Within VASP (PBE, half hole), a surface of HO–Si–Si–CH<sub>3</sub> dimers strained by +1.5% is found to have a Si 2p shift of the right atom of 0.23 eV. the Si–Si dimer with its dangling bonds capped by F (left) and Cl (right) was studied in r²SCAN ΔSCF with a full core hole, where its Si 2p shift of the right atom equals 0.74 eV. Within Quantum ESPRESSO (PBE, equivalent core), a surface made up of H<sub>2</sub>N–Si–NH–Si–Cl dimers is found to have a Si 2p shift of the right atom of 1.28 eV. the H<sub>2</sub>N–Si–CH<sub>2</sub>–Si–H dimer under +2% strain was studied in VASP (PBE, initial state), where its Si 2p shift of the right atom equals -0.04 eV. Within VASP (PBE, initial state), the H<sub>3</sub>C–Si–NH–Si–H dimer under +2% strain is found to have a Si 2p shift of the right atom of 0.20 eV. Within VASP (PBE, half hole), F–Si(O)–O–Si–NH2 dimers at +2% strain is found to have a Si 2p shift of the right atom of 1.36 eV. Within Quantum ESPRESSO (PBE, equivalent core), the Cl-Si(O)-Si-NH<sub>2</sub> surface dimer at ε = +0.72% is found to have a Si 2p shift of the right atom of 0.45 eV. H–Si–Si(O)(O)–CH3 dimers at −0.5% strain was studied in Quantum ESPRESSO (PBE, equivalent core), where its Si 2p shift of the right atom equals 2.63 eV. the NC–Si(O)–NH–Si–CCH dimer on a +1% strained surface was studied in r²SCAN ΔSCF with a full core hole, where its Si 2p shift of the right atom equals 1.02 eV. Within r²SCAN ΔSCF with a full core hole, the Si–Si(O) dimer terminated by H<sub>2</sub>P– (left) and –Br (right) at a strain of +2% is found to have a Si 2p shift of the right atom of 1.29 eV. the dimer structure with HO–Si(O)–Si–Br bonding was studied in VASP (PBE, half hole), where its Si 2p shift of the right atom equals 0.59 eV. a surface with F–Si(NH)–Si–Br dimers was studied in VASP (PBE, half hole), where its Si 2p shift of the right atom equals 0.56 eV.